Calculated properties

the gas-phase dissociative electron attachment e⁻ + Ti(MeCp)H3 → Ti(MeCp)H2⁻ + H | CCSD(T)//ωB97X-D3(BJ) (remark: not checked against measurements; some of this molecule's thresholds have a large triples correction) | minimum energy thermochemically required for the reaction at 0 K: 1.71 eV